Simulation summary

HSE06, of the electrons alone, at long wavelengths predicts that barium azide (Ba(N₃)₂) (C2/m) has a n_max − n_min of 0.462 and a refractive index of 1.622.